Simulation summary

a-In–Ga–Zn–O with cation ratio In:Ga:Zn = 3:1:1, O atom (bonded to 2 In and 1 Zn; to 2 In and 2 Zn without the defect; 3.19 Å from the defect) at an O vacancy (charge +2; the missing O was bonded to 2 In and 2 Zn; nearest metals Zn at 2.1 Å, In at 2.2 Å, In at 2.4 Å, Zn at 3.1 Å and In at 3.8 Å); r2SCAN (remark: such values missed their lab check; a learned potential made the glass); NQCC C_Q for ¹⁷O 4.20 MHz; asymmetry parameter of the nuclear quadrupole interaction 0.35
a-SiO₂ (4.1 OH/nm²), band of the Si-O stretch of OH bonded to Si (mixed with the antisymmetric Si-O stretch of O bonded to two Si; the lower in wavenumber of 2 such; 2 modes per cell) at the reacting site after the step O-H* + O-SiMe2(NMe2)* → (O)2SiMe2* + HNMe2 (earlier: SiMe2(NMe2)2 binds at O-H and loses NMe2 as HNMe2), 1.5 nm² cell; r²SCAN+rVV10 (remark: such values missed their lab check in r2SCAN+rVV10; one small patch, and a learned potential made the glass; the product may have lower forms); intensity-weighted mean harmonic frequency 981 1/cm; harmonic band position after H → D exchange 986 1/cm
amorphous HfO₂ with 6.7 OH per 100 Å², then with 0.8 OH per 100 Å² replaced by Br, recoil ejection of Br from the surface, kick along the outward normal to the Br atom, which has 1 Br-Hf bond to the surface and is outermost, 1.19 nm² cell at 0 K; r2SCAN (remark: a learned potential made the glass; on a coarse k-mesh that may miss the band edges); calculated bandgap (Eg) of the slab model before recoil momentum is imparted 4.31 eV
LuSi [Cmcm], randomly placed Si atoms on Lu sites, 6.2 per 100 lattice sites, or 12% of the Lu sites; PBEsol (remark: many defects may have changed form on relaxing); RMS atomic displacement from lattice sites 0.32 Å; largest principal strain against the perfect crystal at equal volume, in any cell, uncertain by up to 2 points 1.5 %
alpha-aluminum oxide [R3̄c], Al-site vanadium, neutral, 2 unpaired electrons, 1e20 defects/cm³, 300 K, relaxation-time approximation; PBEsol (partly with r²SCAN force constants) + T-matrix and Boltzmann transport (remark: the same calculation in r2SCAN missed its lab check; leaves out scattering by the defect's spin or reorientation; sensitive to a small gap between the defect's levels); frequency below which phonons contribute 50% of κL 4.5 THz; MFP below which phonons contribute 50% of the lattice thermal conductivity 50 nm
gaseous Yb(C11H21Si2)3 (C11H21Si2 has SMILES C[Si](C)(C)c1cc[c-]([Si](C)(C)C)c1), from the crystal with space group P21/c, 4 formula units per primitive cell; rev-vdW-DF2; total dipole moment μ_tot 0.04 D; average ytterbium–carbon bond length 2.663 Å
gaseous Hf(NMe2)3(OSiH3), name: tris(dimethylamido)(siloxo)hafnium; ωB97M-V//ωB97X-D3(BJ); ΔE_relax (cation, neutral geometry → cation geometry) -0.80 eV
aqueous Ge(OH)₃-OGe(OH)₃ + HF reaction (Ge–O cleavage, GeO₂ cluster model), 1 further explicit water, etchant at 1 mol/L, associative path; ωB97M-V/SMD//B3LYP-D4 (remark: this method missed its lab check; the change with temperature is unreliable); largest free energy barrier at 80 °C measured from the reactants or any preceding minimum 45.3 kJ/mol; decadic logarithm of the Eyring–Polanyi rate per bond in s⁻¹ at 80 °C with etchant at 1 mol dm⁻³ 6.2
a-In–Ga–Zn–O with cation ratio In:Ga:Zn = 3:2:1, O atom (bonded to 1 In and 2 Ga; 2.66 Å from the defect) at an O vacancy holding two H (charge 0; as two H on metals; the missing O was bonded to 2 In and 1 Ga; nearest metals Ga at 2.0 Å, In at 2.0 Å, In at 2.2 Å, Ga at 3.2 Å and Ga at 3.4 Å); LAK on r²SCAN geometries (remark: such values missed their lab check; a learned potential made the glass); NQCC C_Q for ¹⁷O 5.09 MHz
4H-silicon carbide, Si-site Mg next to Si-site vanadium, 4H polytype, charge 0, spin 1/2, on the hexagonal site of Si and the quasi-cubic site of Si, about C1 symmetry, nucleus: C with 3 Si at 1.85 to 1.86 Å and 1 Mg at 2.16 Å, with the most spin; r²SCAN on HSE06 geometries (remark: in a test radical the isotropic part was over 25% off the all-electron value); isotropic HFCC for ¹³C 62.6 MHz; dipolar ¹³C hyperfine coupling constant T (A∥ = a_iso + 2T) 41.5 MHz
the reaction Cu(Me-amd)* → Cu* + Me-amd* on Al-terminated θ-CuAl2(001) precovered with 15.7 Al per nm², 1.46 nm² cell, Me-amd: N,N'-dimethylacetamidinate; rev-vdW-DF2 (remark: this method missed its lab check on clean surfaces' barriers; the surface itself rearranges; an adsorbed state may be short-lived); ETS − EIS, with the adsorbed reactant as initial state 0.42 eV
In-Ga-O in the amorphous phase (In:Ga at. ratio 3:1), O atom (of those within 4 Å) whose 1s level changes most at an O vacancy holding two H (charge 0); LAK ΔSCF on r²SCAN geometries (remark: not checked against measurements; a learned potential made the glass); O 1s core-level shift (CLS) averaged over 8 sites and referenced to the mean O binding energy in the defect-free film -0.25 eV; O 1s binding energy minus its mean over O atoms in the defect-free film, lowest of 8 sites -0.58 eV; O 1s core-level binding energy shift relative to the O average in the defect-free film (maximum over 8 sites) 0.25 eV; site-to-site variation (1σ) in the O 1s core-level shift across 8 sites 0.28 eV